Calculated properties

crystal  space group  functional  result
YRuP  #62  r²SCAN  Y 4d PDOS per atom integrated over occupied states 2.2; mean energy of the filled yttrium 4d states measured from the Fermi level -2.67 eV; Ru 4d PDOS per atom integrated over occupied states 7.5; mean energy of the filled ruthenium 4d states measured from the Fermi level -2.41 eV; P 3p PDOS per atom integrated over occupied states 3.6; mean energy of the filled phosphorus 3p states measured from the Fermi level -4.40 eV
NaAl₂WO₆  #15  r2SCAN+U  spacing between the uppermost valence band and the next one of like spin 0.00 eV
BiF₄  #139  r2SCAN+rVV10  Vzz(F) 15.2 ×10²¹ V/m²; electric field gradient asymmetry η at the fluorine nucleus 0.31
Au₆Zn₆Ga  #191  r²SCAN  dNN(Zn–Zn) 2.62 angstrom; Au–Zn nearest-neighbor distance 2.70 angstrom; Au–Ga nearest-neighbor distance 3.01 angstrom
Na₂ScCl₅  #63  HSE  computed Eg^dir 5.18 eV; computed band gap in the presence of spin-orbit coupling 5.08 eV
K₃NbO₃S  #11  r2SCAN with spin–orbit coupling  spin-orbit-induced spin splitting in the valence band 0.00 meV; coefficient α of the SOC-induced valence-band spin splitting 0.00 eV Å; spin-orbit-induced spin splitting in the conduction band 0.00 meV; conduction-band spin-splitting coefficient α 0.00 eV Å
K₃OI  #221  HSE  computed Eg^dir 2.37 eV; computed band gap in the presence of spin-orbit coupling 2.36 eV; computed minimum direct band gap with spin-orbit coupling 2.36 eV
PaRhIn₅  #123  r²SCAN  Pa 6d PDOS per atom integrated over occupied states 3.3; mean energy of the filled protactinium 6d states measured from the Fermi level -2.76 eV; Pa 5f PDOS per atom integrated over occupied states 1.7; mean energy of the filled protactinium 5f states measured from the Fermi level -0.54 eV; Rh 4d PDOS per atom integrated over occupied states 8.4; mean energy of the filled rhodium 4d states measured from the Fermi level -2.47 eV
Li3Ni2OsO6  C2/m  r2SCAN+U  Vzz(Ni) 0.74 ×10²¹ V/m²; electric field gradient asymmetry η at the nickel nucleus 0.50; Ni quadrupolar coupling magnitude 2.89 MHz; highest ν_NQR(Ni) 1.50 MHz
Sc4Ru7Si6  Im-3m  r²SCAN  wavelength of the dip in reflectivity 390 nm; reflectance at the local minimum of the reflection spectrum 48 %
TlMnAlF₆  #149  r2SCAN+U  formation energy -3.1 eV per atom
Ba₄ScNb₃O₁₂  #229  r²SCAN  wavelength of the dip in reflectivity 690 nm; reflectance at the local minimum of the reflection spectrum 2 %
CrH₂P₃O₁₀·2H₂O  #13  r2SCAN+U+rVV10  average Bader charge of Cr 2.00 e; average Bader charge of H 0.65 e; average Bader charge of P 3.89 e; average Bader charge of O -1.47 e
RbSrBr3  R-3  r2SCAN+rVV10 shifted to the HSE06 gap  direct absorption onset at α = 1 μm⁻¹ 5.81 eV; computed absorption onset energy minus bandgap 0.06 eV; direct absorption onset at α = 10 μm⁻¹ 6.56 eV; direct absorption coefficient at 589 nm 0.00 per μm; ideal solar conversion efficiency of a 0.5 micron thick PV cell without phonon-assisted absorption 0.0 %
Y₂RhIrGa  #44  r²SCAN  ħω_p 3.52 eV; rms band velocity at the Fermi level 4.35 ×10⁵ m/s; figure of merit ρ0λ 19.3 ×10⁻¹⁶ Ω m²; minimum unscreened plasma frequency 2.37 eV; ħω_p (max) 4.88 eV; figure of merit ρλ along the optimal transport axis 11.5 ×10⁻¹⁶ Ω m²
La₂Cu₃Au  #69  r²SCAN  formation energy -0.4 eV per atom
BaInGa₂Sn  #44  r²SCAN  absorption cross section per particle volume (C_abs/V) for a small sphere immersed in water, 400 to 700 nm 11 μm²/μm³; absorption cross section per particle volume (C_abs/V) for a small sphere immersed in water, 700 to 1350 nm 4.4 μm²/μm³
Ce₃Ru₄Al₁₂  #194  r²SCAN  average QTAIM atomic volume of Ce 20.7 Å³; average QTAIM atomic volume of Ru 33.8 Å³; average QTAIM atomic volume of Al 10.6 Å³
TaRuTe₄  #31  HSE  computed band gap in the presence of spin-orbit coupling 0.00 eV
Na2MgCl4  Pbam  r²SCAN  C44 18.9 GPa; C55 11.5 GPa; C66 15.5 GPa
Fe8GaGe2  Immm  r²SCAN  (ρλ)_max (worst transport axis) 14.8 ×10⁻¹⁶ Ω m²; transport spin polarization 71 %
AgZr₂TeO₈  #12  r²SCAN  Te 5p PDOS per atom integrated over occupied states 1.2; occupied Te 5p band centre relative to the VBM -6.43 eV; O 2p PDOS per atom integrated over occupied states 5.0; occupied O 2p band centre relative to the VBM -3.25 eV
Zr₅N₂  #15  r²SCAN  intensity reflection coefficient at 450 nm 45 %; intensity reflection coefficient at 550 nm 47 %; intensity reflection coefficient at 633 nm 51 %; intensity reflection coefficient at 650 nm 51 %
Cs₆PbI₈  #148  r2SCAN+rVV10  formation energy -1.6 eV per atom